DFT results

| Formula | System | Method | Remark | Initial-state Ga 1s core-level binding energy shift relative to the Ga average in the defect-free film [eV] | Ga 1s binding energy shift in the initial-state approximation, relative to the same atom without the defect [eV] |
|---|---|---|---|---|---|
| low-density non-crystalline InGaZnO4 (mass density 5.24 g/cm³) | Ga atom (neighbours O at 1.90, 1.92, 2.04 and 2.05 Å; H at 1.55 Å; nearest metal In at 2.93 Å; 1.55 Å from the defect) at interstitial H (charge -1; as H on metal; nearest metals Ga at 1.5 Å, Zn at 2.7 Å, Ga at 2.8 Å, Ga at 3.0 Å and In at 3.0 Å) | r²SCAN | not checked against measurements; a learned potential made the glass; usually not the lowest form at this charge; without the cell's charged background, about 0.2 eV higher per unit of positive charge; with the core hole its sign may differ | 0.23 | 0.23 |